ScCrC2 (P63/mmc, hexagonal) | DFT (r2SCAN) | mass per unit volume 4.83 g cm⁻³ | decomposition energy (negative if stable) 3 meV/atom | E_coh per atom 6.07 eV atom⁻¹ | DOS(EF) 0.37 per eV per atom
Ca3GaN3 (P63/m) | hybrid DFT (HSE06) | κph at 300 K along the most thermally conductive direction, from the BTE at the HSE06 level 8.42 W/(m·K) | HSE06 isotope effect P = κ_pure/κ_nat − 1 on the lattice thermal conductivity at 300 K 1.1 %
LiMnTiO4 (P4322) | derived from displacements and Berry phases for the dielectric response (r²SCAN) | ω_min of the polar optical modes 99 cm^-1
HgSb2 (P-3m1, trigonal) | hybrid DFT (HSE06) | calculated band gap Eg 0.00 eV
Rh6Sn4B (P63/mmc) | r²SCAN, from the optical spectrum | plasma frequency of the conduction electrons 2.55 eV
Ba2Zn2Sb3 (C2/m, monoclinic) | r²SCAN+rVV10, quasi-harmonic to first order | mean linear CTE (300–1000 K, r2SCAN) 15.2 10⁻⁶/K | αV BT (300 K, r²SCAN) 1.83 MPa/K | average Grüneisen parameter at 300 K (r2SCAN) 1.41 | direction-averaged linear CTE at 300 K (r2SCAN+rVV10) 14.97 10⁻⁶/K
RbSc5Te8 (C2/m) | hybrid DFT (HSE06) | calculated band gap Eg 0.98 eV
Aurivillius-phase La2Bi2Ti3O12 | hybrid DFT (HSE06) | E_form -2.82 eV atom⁻¹
Ge3Si (P-4m2, tetragonal) | DFT (r2SCAN) | E_form 0.01 eV atom⁻¹
(131) Ce3GeTe2 surface (C2/m, monoclinic) | DFT (r2SCAN) | E_surf 0.56 J m⁻²
niobium arsenide (NbAs) (Pnma, orthorhombic) | DFT (r2SCAN) | modulus of rigidity (G) 78 GPa | modulus of elasticity 198 GPa
(0001) α-cobalt iodide surface | r²SCAN+rVV10 | E_surf 0.12 J m⁻²